When Li2Si3B2O10 [Fdd2] is calculated with HSE06, the computed minimum direct energy gap is 8.01 eV.